At the MS1 level, Sn4Ge4Se5Te3 [Pm, monoclinic] shows a hole eff. mass (directional harmonic avg.) of 0.351 m0. According to r2SCAN meta-GGA, Hg2Zn2S3Se [Cm] has a hole eff. mass (directional harmonic avg.) of 0.251 m0, a Hill shear modulus of 21.62 GPa, an E_Hill of 58.30 GPa, a Hill-averaged Poisson ratio of 0.349, a v_L (polycrystal) of 3.853 km/s and a polycrystalline transverse sound velocity of 1.858 km/s.